Formula  Functional  Segregation energy from the bulk [eV]  Shift of the electron barrier [eV]
S for Si in plane 1 (site 6, with 4 Ti and 3 Si as neighbours) at a contact of amorphous Ti0.50Si0.50 on Si, wide sample 1  r2SCAN (VASP, unrelaxed)  -0.809  -0.0841